Simulation summary

r²SCAN linear response gives CoRh2Se4 (space group Fd-3m) a width of the magnon spectrum calculated by linear response of 75 meV, a Curie-Weiss temperature from linear response of -281 K, a spin-wave velocity (linear response) of 37.1 km/s and a Néel temperature in the mean-field approximation (linear response) of 365 K.

r²SCAN linear response gives BiOsO4 (space group Pnna, orthorhombic) a width of the magnon spectrum calculated by linear response of 143 meV, a Curie-Weiss temperature from linear response of -552 K, a spin-wave velocity (linear response) of 57.4 km/s and a Néel temperature in the mean-field approximation (linear response) of 580 K.